DFT results

Na2CdBr3Cl (space group Amm2); DFT-PBEsol (remark: doubtful); harmonic average of the effective mass of holes over crystal directions 1.507 m₀
Ga2LaZr2 (space group I4/mmm); WC; average DOS within approximately ±0.4 eV of the Fermi level 1.147 states/eV per atom